According to r2SCAN, Sc2GeO5 (space group C2/c) (remark: without LO-TO splitting) has a highest-frequency Γ mode without LO–TO splitting of 848 cm^-1. At the HSE06 + SOC level, conduction-band electrons in Li2IrIn (space group F-43m) shows a Seebeck coefficient S at T = 600 K and doping concentration 1e+18 cm⁻³ of -8 uV/K, a Seebeck coefficient S at T = 600 K and doping concentration 1e+19 cm⁻³ of -8 uV/K, a Seebeck coefficient S at T = 600 K and doping concentration 1e+20 cm⁻³ of -8 uV/K and a Seebeck coefficient S at T = 600 K and doping concentration 1e+21 cm⁻³ of -7 uV/K. According to r2SCAN, Ba3AlHO4 (space group Pnma) has an RMS atomic displacement (O, a axis, 298 K) of 0.109 angstrom, a b-axis RMS displacement of O at 298 K of 0.103 angstrom, a 298 K rms displacement ⟨u_c²⟩^(1/2) of oxygen atoms of 0.110 angstrom, an RMS atomic displacement (H, a axis, 298 K) of 0.163 angstrom, a b-axis RMS displacement of H at 298 K of 0.182 angstrom and a 298 K rms displacement ⟨u_c²⟩^(1/2) of hydrogen atoms of 0.174 angstrom. At the HSE06 level, Li2PtO3 (space group C2/m) shows an electronic dielectric constant of 4.69, a refr. index of 2.17, an optical anisotropy Δn of 0.389, a R (below Eg) of 0.135 and an electronic polarisability of 7.32 Å³ per formula unit.